| compound | symmetry | method | softest optical mode frequency at q = 0 (negative if unstable) [cm⁻¹] |
|---|---|---|---|
| Cd$_5$MgS$_6$ | C2/m | DFT (r2SCAN) | 76.05 |